DFT results

With RPBE//rev-vdW-DF2, we obtain for the reaction Al(EtCp)Cl2* → AlCl2* + (EtCp)* on Al/Ni-terminated NiAl(110) (remark: the saddle has no imaginary mode on a rigid slab) an activation barrier from the adsorbed reactant of 0.51 eV and an energy of the transition state relative to the gas-phase reactant of 0.33 eV.

Calculations on the reaction MoI* → Mo* + I* on Mo/N-terminated β-Mo2N(001) with rev-vdW-DF2 (remark: this method missed its lab check) yield an activation barrier from the adsorbed reactant of 0.15 eV.

Calculations on W(CH3)3(CH)* dissociation into W(CH3)2(CH)* and CH3* on W(110) with optB88-vdW//rev-vdW-DF2 (remark: the same calculation in rev-vdW-DF2 missed its lab check) yield an activation barrier from the adsorbed reactant of 0.19 eV.

Calculations on the reaction AlH2(Me-amd)* → AlH(Me-amd)* + H* on Al-terminated RuAl(100) (Me-amd: N,N'-dimethylacetamidinate) with RPBE//rev-vdW-DF2 yield an activation barrier from the adsorbed reactant of 1.09 eV and an energy of the transition state relative to the gas-phase reactant of -0.23 eV.

Calculations on the reaction H2* → 2 H* on Mo(110) precovered with 2.3 C6H6 per nm² (1.75 nm² cell) with r²SCAN+rVV10//rev-vdW-DF2 (remark: the same calculation in rev-vdW-DF2 missed its lab check on clean surfaces' barriers) yield an activation barrier from the adsorbed reactant of 0.03 eV, a reverse activation barrier from the separately adsorbed products of 1.05 eV and an energy of the transition state relative to the gas-phase reactant of -0.50 eV.

With RPBE//rev-vdW-DF2, we obtain for the reaction Ni(Me-amd)* → Ni* + Me-amd* on Ni-terminated δ-Ni2Si(100) (axes b < a < c) (Me-amd: N,N'-dimethylacetamidinate) an activation barrier from the adsorbed reactant of 0.26 eV.

Calculations on the reaction Ta(CH3)Cl2* → Ta(CH3)Cl* + Cl* on Si-terminated TaSi2(10-12) with r²SCAN+rVV10//rev-vdW-DF2 (remark: the same calculation in rev-vdW-DF2 missed its lab check; the surface itself rearranges) yield an activation barrier from the adsorbed reactant of 0.63 eV.

Calculations on the decomposition of surface-bound CH3C(C)C(CH2)(CH3)O to surface-bound CH3C(C)C(CH)(CH3)O and hydrogen adatom on Ru(0001) with rev-vdW-DF2 (remark: this method missed its lab check) yield an activation barrier from the adsorbed reactant of 0.59 eV.

Calculations on the reaction BF* → B* + F* on Ir(211) with RPBE//rev-vdW-DF2 (remark: the barrier may be too low, as DFT didn't follow the whole path) yield an activation barrier from the adsorbed reactant of 1.72 eV.

Calculations on the splitting of adsorbed SiHCl2 into adsorbed SiCl2 and one hydrogen adatom on the silicon-terminated (10-11) plane of hexagonal MoSi2 with r²SCAN+rVV10//rev-vdW-DF2 (remark: the same calculation in rev-vdW-DF2 missed its lab check; the saddle is mainly another motion than the bond's breaking) yield an activation barrier from the adsorbed reactant of 0.00 eV.

Calculations on CH3NCH* → CH2NCH* + H* on Hf/N-terminated HfN(100) with optB88-vdW//rev-vdW-DF2 (remark: the same calculation in rev-vdW-DF2 missed its lab check; the program warned about an electronic state) yield an activation barrier from the adsorbed reactant of 1.17 eV.

With optB88-vdW//rev-vdW-DF2, we obtain for the reaction Si2* → 2 Si* on Ru/Si-terminated CsCl-type RuSi(110) (remark: the same calculation in rev-vdW-DF2 missed its lab check) an activation barrier from the adsorbed reactant of 0.74 eV.

With optB88-vdW//rev-vdW-DF2, we obtain for the reaction Cu(dmap)2* → Cu(CH3N(CH3)CH2C(CH3)O)(dmap)* + H* on Al-terminated θ-CuAl2(001) precovered with 5.5 CH3 per nm² (1.83 nm² cell, dmap: 1-dimethylamino-2-propoxide) (remark: the same calculation in rev-vdW-DF2 missed its lab check on clean surfaces' barriers; the surface itself rearranges; the layer rearranges into a higher form than its reference, and a lower one may exist) an activation barrier from the adsorbed reactant of 1.92 eV and an energy of the transition state relative to the gas-phase reactant of -2.04 eV.

Calculations on the splitting of SiF2CH3* into CH3* and SiF2* on the CoSi2(111) surface with silicon as the outermost layer with RPBE//rev-vdW-DF2 yield an activation barrier from the adsorbed reactant of 0.82 eV.

Calculations on the reaction CHCHCHCC* → CHCHCH* + C2* on Si-terminated PtSi(011) (axes b < a < c) with optB88-vdW//rev-vdW-DF2 (remark: the same calculation in rev-vdW-DF2 missed its lab check; the surface itself rearranges) yield an activation barrier from the adsorbed reactant of 2.03 eV.

With rev-vdW-DF2, we obtain for the reaction Ti(N(CH3)2)Cl* → Ti(N(CH3)2)* + Cl* on Si-terminated C49-TiSi2(021) (axes a < c < b) (remark: this method missed its lab check) an activation barrier from the adsorbed reactant of 0.81 eV.

Calculations on *N(CH3)2 → *CH3NCH2 + *H on t-WSi2(112) (tetragonal phase, Si-terminated) with optB88-vdW//rev-vdW-DF2 (remark: the same calculation in rev-vdW-DF2 missed its lab check) yield an activation barrier from the adsorbed reactant of 1.19 eV.

Calculations on HCl* → Cl* + H* on Si-terminated Mo5Si3(110) with r²SCAN+rVV10//rev-vdW-DF2 (remark: the same calculation in rev-vdW-DF2 missed its lab check) yield an activation barrier from the adsorbed reactant of 0.08 eV and an energy of the transition state relative to the gas-phase reactant of -0.16 eV.

Calculations on SiCl2F2* → SiClF2* + Cl* on Ni/Si-terminated NiSi(111) with optB88-vdW//rev-vdW-DF2 (remark: the same calculation in rev-vdW-DF2 missed its lab check) yield an activation barrier from the adsorbed reactant of 0.62 eV and an energy of the transition state relative to the gas-phase reactant of 0.19 eV.

Calculations on CH2NH2(a) → CHNH2(a) + H(a) on the Si-terminated (111) face of NiSi2 with rev-vdW-DF2 (remark: this method missed its lab check) yield an activation barrier from the adsorbed reactant of 1.28 eV.

Calculations on the decomposition of surface-bound CHCHCHCHCC to surface-bound CCHCHCHCC and hydrogen adatom on Cu(111) with rev-vdW-DF2 (remark: this method missed its lab check) yield an activation barrier from the adsorbed reactant of 0.83 eV.

With rev-vdW-DF2, we obtain for the reaction CHCHCHC(CH)CHC* → CCHCHC(CH)CHC* + H* on Rh(111) (remark: this method missed its lab check) an activation barrier from the adsorbed reactant of 0.44 eV.

With rev-vdW-DF2, we obtain for scission of CH3NH2* into CH2NH2* and H* on Si-terminated MnP-type RhSi(011) (cell axes ordered b < a < c) (remark: this method missed its lab check) an activation barrier from the adsorbed reactant of 1.47 eV and an energy of the transition state relative to the gas-phase reactant of 0.02 eV.

With RPBE//rev-vdW-DF2, we obtain for the decomposition of adsorbed SiIN(C(CH3)(NCH3))(CH3) to adsorbed Me-amd and SiI on Si-terminated IrSi(011) (lattice parameters b < a < c) (Me-amd: N,N'-dimethylacetamidinate) an activation barrier from the adsorbed reactant of 0.90 eV.